Calculated properties

We ran HSE06 on the zirconium–calcium complex (Zr_Al–Ca_Al) in corundum (Al2O3) (charge +1, spin 1/2, about C1 symmetry, nucleus: O with 3 Al at 1.86 to 1.93 Å, 1 O at 2.12 Å and 1 Ca at 2.13 Å, 2.12 Å from the atom with the most spin) and found that its p-projected spin magnetization within the atom's PAW sphere is 0.370 electrons.

We ran HSE06 on the fluorine–aluminum complex (F_O–Al_Ge) in hexagonal GeO2 (charge +1, spin 1/2, about C1 symmetry, nucleus: O with 1 Al at 1.82 Å and 1 Ge at 1.84 Å, with the most spin) (remark: HSE06, which gave the structure, may spread the hole too far) and found that its p-projected spin magnetization within the atom's PAW sphere is 0.652 electrons.